Computed values

| compound | space group | system | functional | remark | result |
|---|---|---|---|---|---|
| YSc3In2N6 | P3m1 | +1.5% biaxial strain in the (10-10) plane | GGA-PBEsol | - | calculated band gap 0.39 eV |
| ordered HgSe0.5Te0.5 | R3m | using the Cd2SeTe cell parameters | PET-MAD-S 1.6 (machine-learned potential) | - | lowest optical phonon at the zone centre (negative if imaginary) 13.06 cm⁻¹ |
| strontium tin telluride SrSnTe2 | Cm | - | HSEsol | - | calculated smallest direct gap 1.044 eV |
| ordered ZnS0.2Se0.4Te0.4 | R3m | - | GGA-PBEsol | - | energy of formation -0.55 eV/atom |
| LaPt2Ag3 | P6/mmm | - | BLYP | - | energy of formation -0.51 eV/atom |
| ordered In0.75Al0.25Sb | Amm2 | - | GGA-PBEsol | doubtful: the gap is so narrow that the bands may be crossed or inverted | calculated band gap 0.02 eV |
| KTlTeSe4 | Cm | +2.4% biaxial strain in the (001) plane, other dimensions held | GGA-PBEsol | doubtful | mean electronic relative permittivity 13.48; long-wavelength refractive index (mean over directions) 3.672 |
| Bi2OS2 | Cmc21 | - | mBEEF | - | volume 23.2 Å³/atom |
| thallium calcium fluoride Tl2CaF4 | I4/mmm | - | HSE | - | calculated band gap 5.12 eV |
| silver tin gallium fluoride AgSnGaF6 | P312 | pressure: 5 GPa | r²SCAN | - | lattice constant a 5.678 Å; lattice constant c 4.504 Å; density 5.419 g/cm³; mean distance to the nearest neighbour 1.995 Å; shortest distance from Sn to its first shell of neighbours 2.362 Å; longest distance from Sn to its first shell of neighbours 2.362 Å |
| ordered Ga0.25Al0.75As | P3m1 | using the InAl3As4 cell parameters | r²SCAN | without LO-TO splitting | top optical phonon 360 cm-1 |
| Ba4SeS2Te | Pmmm | - | GGA-PBEsol | without LO-TO splitting | top optical phonon 192 cm-1 |